Hf2 N3 Na1 (space group I4/mmm, No. 139) by r2SCAN → calculated band gap 2.13 eV
MnAs2O7 (space group R-3) by r2SCAN+U → calculated band gap 2.42 eV